Calculations on the reaction [C4H4N]* + HfCp(NMe2)3 → NMe2* + [C4H4N]Hf(C5H5)(NMe2)2 (HfCp(NMe2)3 = (cyclopentadienyl)tris(dimethylamido)hafnium) at a full inhibitor layer of pyrrole (bound by pyrrole + OH* → C4H4N* + H2O; 3.3 per nm²) on amorphous HfO2 with 6.7 OH per nm² (1.19 nm² cell, gas at 10 Pa) with transition-state theory on HSE06-D3(BJ)//r²SCAN+rVV10 (remark: not checked against measurements; an unconfirmed saddle; one patch of a glass that a learned potential made; with estimated vibrations) yield a log₁₀ of the net reaction rate per surface site (s⁻¹) at 150 °C, side reactions ignored of -9.4, a log₁₀ of the net reaction rate per surface site (s⁻¹) at 250 °C, side reactions ignored of -8.7 and a log₁₀ of the net reaction rate per surface site (s⁻¹) at 350 °C, side reactions ignored of -8.3.
With PBE0-D3(BJ)/SMD//B3LYP-D4, we obtain for the aqueous oxidation of the Si-H bond of Si(OSiH3)(SiH3)(OH)-H (a cluster model of silicon with oxygen) by H2O2 (reactants plus 3 explicit H2O, etchant conc. 1 M, multistep oxidative route) (remark: this method missed its lab check; the change with temperature is unreliable) a log10 of the per-bond transition state theory rate in s⁻¹ at 80 °C in 1 M etchant of -2.8.
Calculations on indium interstitial in amorphous Si$_{2}$N$_{2}$O (lowest-energy site per supercell, averaged over supercells) with PBEsol on r²SCAN geometries (remark: not checked against measurements; a learned potential made the glass; charge or spin leaves the guest in some cells; the guest binds to a flaw of the glass in some cells) yield an ε(+/0) − E$_{v}$ of 2.18 eV.
With r²SCAN, we obtain for C15 TiCr$_{2}$ (remark: not checked against measurements) a product of bulk resistivity and electron mean free path, ρ₀λ, for constant mean free path of 13.2 ×10⁻¹⁶ Ω m².
With PBE0-D3(BJ)//ωB97X-D3(BJ), we obtain for gaseous Ge(SiCl3)Cl3 (name: trichloro(trichlorosilyl)germane) (remark: not checked against measurements) an adiabatic ionization energy of 9.79 eV, a vertical electron affinity of 0.53 eV, an EA_ad of 1.88 eV and a vertical photodetachment energy of the anion of 3.67 eV.
With HSE06 on r²SCAN geometries, we obtain for an O atom (bonded to 1 In, 1 Ga and 1 Zn at 1.85 to 2.16 Å) (the lower in coupling of 2 such) in a-In–Ga–Zn–O with cation ratio In:Ga:Zn = 3:2:1 (melt-quench model no. 1, without defects) (remark: such values missed their lab check; a learned potential made the glass) a C_Q(¹⁷O) of 5.71 MHz.
With transition-state theory on rev-vdW-DF2//r²SCAN+rVV10, we obtain for the reaction MoCl5 → MoCl4* + Cl* at a full inhibitor layer of acetic acid (bound by AcOH + OH* → C2H3O2* + H2O; 5.4 per nm²) on amorphous Al$_{2}$O$_{3}$ with 7.2×10¹⁴ OH/cm² (1.11 nm² supercell, gas pressure 10 Pa) (remark: not checked against measurements; from a constrained structure, not a true saddle; one patch of a glass that a learned potential made; the reference layer relaxed to a lower form; the slab has a lower form; with estimated vibrations) a base-10 logarithm of the unimolecular rate constant from the adsorbed state in s⁻¹ at 400 °C of -16.3.
Calculations on interstitial Rh (Rh$_{i}$) in RhSi in Pnma with r²SCAN (remark: this method missed its lab check on diffusion in compounds; a lower path may exist) yield an activation energy for migration along [100] of 1.99 eV, a sum of defect formation energy and migration barrier along a, stoichiometric crystal at 300 °C of 5.30 eV, a c-axis migration barrier of 1.99 eV and an activation enthalpy for diffusion parallel to c, ΔH$_{f}$ + ΔH$_{m}$, at stoichiometry and 300 °C of 5.30 eV.
With optB88-vdW//r²SCAN+rVV10, we obtain for MoCl5 adsorbed on a full inhibitor layer of ethanethiol (bound by EtSH → C2H5S* + ½ H2; 5.9 per nm²), less one molecule per cell, on bare (110) face of molybdenum (1.54 nm² supercell) (remark: not checked against measurements; the inhibitors move aside, over an unknown barrier) a ΔE$_{ads}$ for the molecularly adsorbed state (negative = stable) of -3.45 eV.
Calculations on the reaction Si-N + H2 → Si-H + H-N of one molecule with one Si-N bond in Si$_{52}$N$_{56}$H$_{16}$ model of Si-rich a-SiN:H with 13% hydrogen content (one bond chosen as representative, 1.75 Å long, coordination 4 N at the attacked Si and 3 Si at the leaving N, angles to the bond at that N 125° and 127°) with r²SCAN+rVV10 (remark: barely checked against measurements; the glass is a bond-switching model; other bonds change too; probably about 0.2 eV too low, to judge by coupled cluster on molecules; the highest of 2 saddles; a higher saddle may lie on the way) yield a reaction barrier measured from the free molecule and the empty glass of 2.62 eV and an E$_{act}$ with respect to the molecule's most favorable state next to the bond of 2.77 eV.
Calculations on the B–vacancy complex (B$_{Si}$–Va$_{Si}$) in zincblende Si$_{0.5}$Ge$_{0.5}$ (an ordered alloy, charge -1, spin 1, about Cs symmetry, nucleus: Si with 4 Ge at 2.40 to 2.42 Å, 2.42 Å from the atom with the most spin, mean of 2 alike) with HSE06 yield a spin density integrated over the atom's Voronoi cell of 0.057 electrons, a s-orbital spin population in the atom's PAW sphere of 0.003 electrons, a p-projected spin magnetization within the atom's PAW sphere of 0.016 electrons and a d-orbital spin population in the atom's PAW sphere of 0.003 electrons.
With binary-encounter-Bethe (BEB) theory on Hartree-Fock orbitals with an ωB97M-V threshold, we obtain for gaseous TeMe2 (name: dimethyltellurium) (remark: not checked against measurements) a total EI cross section (8 eV) of 0.0729 Å², a total EI cross section (10 eV) of 0.863 Å², a total EI cross section (12 eV) of 1.78 Å², a total EI cross section (15 eV) of 3.28 Å², a total EI cross section (20 eV) of 5.84 Å² and a total EI cross section (30 eV) of 9.18 Å².